Compound, Symmetry, System, Method, Remark, Highest zone-center phonon frequency [cm-1]
Zn2TeSe, P-4m2, -0.5% biaxial strain in the (100) plane, PBE, without LO-TO splitting, 184